Within HISS, CH3-decorated Si dangling bond with three Si back-bonds near the HfO2/Si(001) interface (0.6 Å deep in Si, interface 1, top HfO2/Si(001) interface) (remark: one site in one model; the site was built around H, so may be tight; a lower structure may be missing; its depth differs with its charge; not checked against measurements) is found to have a passivation reaction energy (negative if exothermic) exchanging atoms with graphite and H2 molecules (Fermi level at mid-gap of Si) of -1.09 eV and a passivation energy with CH4, releasing 1/2 H2 (negative if exothermic, Fermi level at Si midgap) of 0.36 eV.